DFT results

Formula & Space group & Functional & Remark & Result \\
\hline
YbCd(OH)2Br2 & P3m1 & r2SCAN+rVV10 & - & shortest O–H bond length 0.97 Å; shortest Cd–O bond length 2.31 Å; shortest Yb–O bond length 2.32 Å; shortest H–Br bond length 2.68 Å \\
Na3CrNp2S6 & C2/m & DFT-r2SCAN & - & ⟨q_Bader⟩(Na) 0.86 e; ⟨q_Bader⟩(Cr) 1.40 e; ⟨q_Bader⟩(Np) 1.88 e; ⟨q_Bader⟩(S) -1.29 e \\
Li3Al3SiO8 & R-3m & DFT-r2SCAN & - & cell volume per atom 8 Å3/atom \\
Ti3In & Pm-3m & DFT-r2SCAN & - & cell volume per atom 19 Å3/atom \\
MoNi6Rh & Fmmm & DFT-r2SCAN & - & smallest nickel–nickel separation d_min 2.44 Å; shortest Mo–Ni bond length 2.51 Å; shortest Ni–Rh bond length 2.54 Å \\
KScCl4 & Pbcn & r2SCAN with spin–orbit coupling & - & r2SCAN E_g w/ SOC 4.41 eV \\
Ba2AgUS5 & Cmc21 & r2SCAN+rVV10 & - & shortest Ag–S bond length 2.45 Å; shortest U–S bond length 2.53 Å; shortest Ba–S bond length 3.02 Å \\
Ag2InS3 & Cc & DFT-r2SCAN & - & mean Bader atomic volume of silver 21.6 Å³; mean Bader atomic volume of indium 19.1 Å³; mean Bader atomic volume of sulfur 27.1 Å³ \\
Ba2LaMnTe5 & Cmc21 & r2SCAN+rVV10 & - & B_0 32 GPa \\
Te3SeO8 & P-1 & r2SCAN+rVV10 & - & main component V_zz of the EFG tensor at Se -35.9 ×10²¹ V/m²; EFG asymmetry (Se) 0.10 \\
CdCr4Se8 & F-43m & DFT-r2SCAN & - & magnetic moment 0.8 μB/atom \\
Li2Nb4O11 & C2/c & DFT-r2SCAN & - & energy separation ΔE to the next valence band 0.00 eV \\
Y2CoPt & Amm2 & DFT-r2SCAN & - & largest magnetic moment from the spin density integrated over an atomic sphere 1.65 μB \\
CaMgSnF6 & P312 & DFT-r2SCAN & - & shortest Mg–F bond length 2.00 Å; shortest Ca–F bond length 2.24 Å; shortest Sn–F bond length 2.43 Å \\
ZnMnSnO4 & P4122 & r2SCAN+U & - & shortest Zn–O bond length 1.98 Å; shortest Sn–O bond length 2.04 Å; shortest Mn–O bond length 2.12 Å \\
CrIrGa2 & Fm-3m & DFT-r2SCAN & - & heat of formation -0.3 eV per atom \\
NaTlPb2Cl6 & R3 & r2SCAN+rVV10 shifted to the HSE06 gap & - & refractive index at 589 nm (E ⊥ c) 2.03; real part of the refractive index for E ∥ c at 589 nm 2.00 \\
Y2Pt4CuSi3 & P-4m2 & DFT-r2SCAN & - & g(E_F) 0.42 per eV per atom \\
Pd6Zn2Si & P-62m & DFT-r2SCAN & - & unscreened Drude plasma energy 5.77 eV; minimum unscreened ħω_p over polarizations 5.58 eV; LSPR quality factor −ε′/ε″ (λ = 633 nm) 0.63; absorptance averaged over the solar spectrum in the opaque limit 33 %; visible light transmission (VLT) through a 10 nm film 32 %; hyperbolic window width 0.00 eV \\
C7H5NdO7S & P-1 & r2SCAN+rVV10 & - & ⟨q_Bader⟩(Nd) 2.36 e; ⟨q_Bader⟩(H) 0.32 e; ⟨q_Bader⟩(C) 0.30 e; ⟨q_Bader⟩(O) -1.34 e; ⟨q_Bader⟩(S) 3.34 e \\
triplite-type Co2(PO4)F & C2/c & r2SCAN+U & - & Co 3d electron count per atom (filled states) 7.2; VBM-referenced center of mass of the occupied Co 3d partial DOS -2.44 eV; P 3p electron count per atom (filled states) 1.0; VBM-referenced center of mass of the occupied P 3p partial DOS -5.96 eV; O 2p electron count per atom (filled states) 5.1; VBM-referenced center of mass of the occupied O 2p partial DOS -3.77 eV \\
BaPtCuAl & R3m & DFT-r2SCAN & metallic, and in good metals electrons carry most of the heat & B/G ratio 2.75; longitudinal sound velocity 3.59 km/s; shear wave velocity 1.77 km/s; v_m 1.99 km/s; θ_Debye 207 K; κ_L,min 0.48 W/(m·K) \\
Fe2Pd8Bi & C2/m & DFT-r2SCAN & - & theoretical band gap including spin-orbit coupling 0.00 eV \\
Mg5Pd2Au & Pbam & DFT-r2SCAN & - & mean Bader atomic volume of magnesium 6.4 Å³; mean Bader atomic volume of palladium 35.6 Å³; mean Bader atomic volume of gold 36.9 Å³ \\